Calculations on NaSrHfNbO6 (F-43m) (+1% biaxial strain in the (001) plane) with PBEsol yield a mean electron mass of 0.49 m_e.
With HSEsol, we obtain for Rb4RuO4 (C2/m) a theoretical band gap of 1.87 eV.